First-principles data

DFT-r2SCAN predicts that electron self-trapping in GaAlP₂ [R3m, rhombohedral] (remark: no self-trapped carrier was found) has a trapping energy of 0.00 eV.
DFT-r2SCAN predicts that electron self-trapping in Ca₂ZrTiSi₂O₁₀ [P1̄, triclinic] has a trapping energy of 0.89 eV, a level below conduction band of 1.89 eV and a distortion energy of 1.00 eV.
r²SCAN+rVV10 predicts that electron self-trapping in ScInS₃ [Cmc2₁, orthorhombic] (remark: no self-trapped carrier was found) has a trapping energy of 0.00 eV.
DFT-r2SCAN predicts that electron self-trapping in triclinic magnesium pyrovanadate has a trapping energy of 0.83 eV, a level below conduction band of 1.76 eV, a distortion energy of 0.93 eV and a hopping barrier of 0.33 eV.
DFT-r2SCAN gives a hole trapped by its own lattice distortion in chalcopyrite Ga₂AsP [I4̄2d, tetragonal] (remark: no self-trapped carrier was found) a trapping energy of 0.00 eV.
DFT-r2SCAN predicts that a self-trapped electron in rutile SnO2 [P42/mnm] (remark: no self-trapped carrier was found) has a trapping energy of 0.00 eV.
DFT-r2SCAN gives a hole trapped by its own lattice distortion in PtS (platinum monosulfide) [P4₂/m, tetragonal] (remark: no self-trapped carrier was found) a trapping energy of 0.00 eV.
DFT-r2SCAN predicts that electron self-trapping in perovskite lanthanum rhodium oxide (remark: no self-trapped carrier was found) has a trapping energy of 0.00 eV.
r²SCAN+rVV10 predicts that a self-trapped electron in NH4MgPO4·6H2O [Pmn21] (remark: no self-trapped carrier was found) has a trapping energy of 0.00 eV.
DFT-r2SCAN gives electron self-trapping in MgBe₂S₃ [Cc, monoclinic] (remark: no self-trapped carrier was found) a trapping energy of 0.00 eV.
DFT-r2SCAN gives a hole trapped by its own lattice distortion in Zn₂SnO₄ (dizinc stannate) [Cmmm, orthorhombic] a trapping energy of 0.55 eV, a level above valence band of 1.39 eV and a distortion energy of 0.84 eV.
DFT-r2SCAN gives electron self-trapping in breyite (monocalcium silicate) [P1̄, triclinic] a trapping energy of 0.19 eV, a level below conduction band of 3.38 eV and a distortion energy of 3.19 eV.
r²SCAN+rVV10 gives electron self-trapping in Ag₂Ga₂Te₃Se [C2, monoclinic] (remark: no self-trapped carrier was found) a trapping energy of 0.00 eV.
r²SCAN+rVV10 gives electron self-trapping in AgZnInTe₃ [Cm, monoclinic] (remark: no self-trapped carrier was found) a trapping energy of 0.00 eV.
DFT-r2SCAN predicts that a hole trapped by its own lattice distortion in Hf₂N₂S [Immm, orthorhombic] (remark: no self-trapped carrier was found) has a trapping energy of 0.00 eV.
r²SCAN+rVV10 gives electron self-trapping in high-temperature germanium(IV) sulfide a trapping energy of 0.26 eV, a level below conduction band of 1.35 eV, a distortion energy of 1.09 eV and a hopping barrier of 0.26 eV.